Simulation summary

CuSbTe (P1)
functional: DFT (r2SCAN)
energy of formation: 0.02 eV per atom

Mo7Ta16CuO48 (P1)
functional: r2SCAN+U
energy of formation: -2.73 eV per atom

ordered Mg0.2Hg0.4Cd0.4Se (I-4m2)
functional: r2SCAN+rVV10
energy of formation: -0.67 eV per atom

Al2CdSeS3 (Pnma)
functional: HSE06+D3
energy of formation: -0.99 eV per atom

MnU2O6 (Immm)
functional: hybrid DFT (HSE06)
energy of formation: -3.17 eV per atom

AuMgEr (P-62m)
functional: DFT (r2SCAN)
energy of formation: -0.74 eV per atom

Pr2Ge2O7 (Fd-3m)
functional: DFT (r2SCAN)
energy of formation: -2.65 eV per atom

famatinite Cu3SbS4 (I-42m)
functional: hybrid DFT (HSE06)
energy of formation: -0.33 eV per atom
measured: formation enthalpy = -200 kJ/mol, or -0.259 eV/atom (298 K, EMF)

molybdenum(VI) oxide (I23)
functional: SCAN
energy of formation: -2.08 eV per atom
measured: MoO3 (orthorhombic, Pnma): formation enthalpy = -745 kJ/mol (298 K)

Hf5Pb2C3 (I4/mmm)
functional: DFT (r2SCAN)
energy of formation: -0.62 eV per atom

Sc15BaC10 (Im-3m)
functional: DFT (r2SCAN)
energy of formation: -0.53 eV per atom

W3Al2Li2TeO16 (P2)
functional: DFT (r2SCAN)
energy of formation: -2.33 eV per atom

rhombohedral samarium aluminate
functional: DFT (r2SCAN)
energy of formation: -3.61 eV per atom
measured: SmAlO3 (perovskite, Pnma): formation enthalpy = -1790 kJ/mol, or -3.7104 eV/atom (298 K)

MgRuO4H2 (P6_3/m)
functional: DFT (r2SCAN)
energy of formation: -1.53 eV per atom

As2O5 (C2/c)
functional: hybrid DFT (HSE06)
energy of formation: -1.04 eV per atom
measured: As2O5 (orthorhombic, P212121): formation enthalpy = -1.369 eV/atom (298.15 K)

SnZr3O8 (P-43m)
functional: DFT (r2SCAN)
energy of formation: -3.23 eV per atom